| crystal | space group | functional | result |
|---|---|---|---|
| monoclinic Sc<sub>5</sub>CCl<sub>8</sub> | C2/m, No. 12 | r²SCAN | single-crystal elastic constant C44 26.4 GPa; single-crystal elastic constant C55 34.3 GPa; single-crystal elastic constant C66 24.3 GPa; single-crystal elastic constant C15 -0.5 GPa; single-crystal elastic constant C25 -1.5 GPa; single-crystal elastic constant C35 -8.1 GPa |
| hexagonal TmRhIn intermetallic | P-62m, No. 189 | r²SCAN | single-crystal elastic constant C11 153 GPa; single-crystal elastic constant C12 104 GPa; single-crystal elastic constant C13 93.5 GPa; single-crystal elastic constant C33 129 GPa; single-crystal elastic constant C44 48.6 GPa |
| monoclinic Sr<sub>6</sub>NiRh intermetallic | C2/m, No. 12 | r2SCAN+rVV10 | single-crystal elastic constant C46 -0.3 GPa |
| Mg6Ag5Au | Cmmm | r²SCAN | single-crystal elastic constant C44 54.6 GPa; single-crystal elastic constant C55 54.0 GPa; single-crystal elastic constant C66 12.4 GPa |
| triclinic C<sub>6</sub>H<sub>5</sub>AsN<sub>2</sub>S<sub>2</sub> | P-1, No. 2 | r2SCAN+rVV10 | single-crystal elastic constant C24 0.8 GPa; single-crystal elastic constant C25 -0.4 GPa; single-crystal elastic constant C26 5.9 GPa; single-crystal elastic constant C34 3.4 GPa; single-crystal elastic constant C35 -1.5 GPa; single-crystal elastic constant C36 -2.8 GPa |
| tetragonal AgIn<sub>3</sub>As<sub>2</sub>S<sub>2</sub> | P-4m2, No. 115 | r2SCAN+rVV10 | single-crystal elastic constant C11 100 GPa; single-crystal elastic constant C12 34.2 GPa; single-crystal elastic constant C13 51.4 GPa; single-crystal elastic constant C33 73.6 GPa; single-crystal elastic constant C44 22.6 GPa; single-crystal elastic constant C66 13.0 GPa |
| monoclinic Sr<sub>3</sub>In<sub>4</sub>Sn<sub>2</sub> intermetallic | C2/m, No. 12 | r²SCAN | single-crystal elastic constant C11 62.3 GPa; single-crystal elastic constant C12 29.7 GPa; single-crystal elastic constant C13 11.7 GPa; single-crystal elastic constant C22 80.5 GPa; single-crystal elastic constant C23 24.1 GPa; single-crystal elastic constant C33 77.6 GPa |
| rhombohedral NaAsF<sub>6</sub> | - | r²SCAN | single-crystal elastic constant C15 -6.5 GPa |
| orthorhombic Y<sub>2</sub>Se (yttrium selenide) | Cmcm, No. 63 | r2SCAN+rVV10 | single-crystal elastic constant C11 121 GPa; single-crystal elastic constant C12 52.8 GPa; single-crystal elastic constant C13 18.5 GPa; single-crystal elastic constant C22 121 GPa; single-crystal elastic constant C23 29.4 GPa; single-crystal elastic constant C33 128 GPa |
| orthorhombic Ag<sub>2</sub>TeO<sub>4</sub> | Pbam, No. 55 | r²SCAN | single-crystal elastic constant C11 107 GPa; single-crystal elastic constant C12 99.6 GPa; single-crystal elastic constant C13 62.0 GPa; single-crystal elastic constant C22 122 GPa; single-crystal elastic constant C23 69.9 GPa; single-crystal elastic constant C33 245 GPa |
| monoclinic MgCo<sub>3</sub>FeO<sub>8</sub> (magnesium cobalt iron oxide) | C2/m, No. 12 | r2SCAN+U | single-crystal elastic constant C46 -5.4 GPa |
| Zn3Ga2Al2 | P-1 | r²SCAN | single-crystal elastic constant C44 16.1 GPa; single-crystal elastic constant C55 26.6 GPa; single-crystal elastic constant C66 28.9 GPa; single-crystal elastic constant C14 -0.1 GPa; single-crystal elastic constant C15 -0.2 GPa; single-crystal elastic constant C16 -9.6 GPa |